With DFT-PBEsol, we obtain for AlNiRuTi [P4mm] a V/N of 13.1 A^3/atom. Calculations on MnMoTi₂ [P2/m] with DFT-PBEsol yield a V/N of 14.1 A^3/atom.